Simulation summary

At the DFT-r2SCAN level, an O atom (bonded to 3 Ga at 1.87 to 1.90 Å) in InGaZnO4 (amorphous, low density, 4.75 g/cm³) (defect-free, melt-quenched sample 6) (remark: such values missed their lab check; a learned potential made the glass) shows a nuclear quadrupole coupling constant C_Q of ¹⁷O of 5.79 MHz and an asymmetry parameter η of the electric field gradient tensor of 0.05.

According to HSE06 on r2SCAN geometries, an O atom (bonded to 4 In; 2.78 Å from the defect) at interstitial H (charge -1; as H on metal; nearest metals In at 1.8 Å, In at 2.2 Å, In at 2.8 Å, In at 3.4 Å and In at 3.5 Å) in amorphous In2O3 (remark: such values missed their lab check; a learned potential made the glass; usually not the lowest form at this charge) has a nuclear quadrupole coupling constant C_Q of ¹⁷O of -2.16 MHz.

At the LAK on r2SCAN geometries level, an O atom (bonded to 2 In and 1 Ga at 1.83 to 2.14 Å) in In-Ga-Zn oxide (amorphous, 4:2:3 metal atomic ratio) (defect-free, melt-quenched sample 5) (remark: such values missed their lab check; a learned potential made the glass) shows a nuclear quadrupole coupling constant C_Q of ¹⁷O of 3.52 MHz.

According to LAK on r2SCAN geometries, an O atom (bonded to 2 In and 2 Zn; 2.70 Å from the defect) (the lower in coupling of 2 such) at an O vacancy holding one H (charge -1; as H on metal; the missing O was bonded to 3 In and 1 Zn; nearest metals In at 1.7 Å, In at 2.3 Å, In at 2.5 Å, In at 2.5 Å and Zn at 3.5 Å) in indium zinc oxide (amorphous, 1 In per 1 Zn) (remark: such values missed their lab check; a learned potential made the glass; it may ionize in a larger cell; metals trap two of the electrons, and in HSE06 such forms are almost never as stable as charge +1) has a nuclear quadrupole coupling constant C_Q of ¹⁷O of -1.92 MHz.

At the HSE06 on r2SCAN geometries level, an O atom (bonded to 2 In, 1 Ga and 1 Zn; 2.27 Å from the defect) at interstitial H (charge +1; as a hydroxyl; nearest metals Zn at 2.5 Å, Ga at 2.5 Å, In at 2.6 Å, In at 2.8 Å and In at 2.9 Å) in In-Ga-Zn oxide (amorphous, 3:1:2 metal atomic ratio) (remark: such values missed their lab check; a learned potential made the glass) shows a nuclear quadrupole coupling constant C_Q of ¹⁷O of 4.34 MHz.

At the LAK on r2SCAN geometries level, an O atom (bonded to 2 In and 2 Zn; 2.47 Å from the defect) at interstitial H (charge +1; as a hydroxyl; nearest metals Zn at 2.3 Å, In at 2.6 Å, In at 2.7 Å, In at 2.7 Å and Zn at 3.0 Å) in In-Ga-Zn oxide (amorphous, 5:1:3 metal atomic ratio) (remark: such values missed their lab check; a learned potential made the glass) shows a nuclear quadrupole coupling constant C_Q of ¹⁷O of 1.26 MHz.

At the HSE06 on r2SCAN geometries level, an O atom (bonded to 2 In and 2 Zn; 3.06 Å from the defect) at an O vacancy holding one H (charge -1; as H on metal; the missing O was bonded to 3 In; nearest metals In at 2.1 Å, In at 2.1 Å, In at 2.2 Å, Ga at 3.3 Å and In at 3.3 Å) in In-Ga-Zn oxide (amorphous, 2:1:2 metal atomic ratio) (remark: such values missed their lab check; a learned potential made the glass; metals trap two of the electrons, and in HSE06 such forms are almost never as stable as charge +1) shows a nuclear quadrupole coupling constant C_Q of ¹⁷O of -1.92 MHz.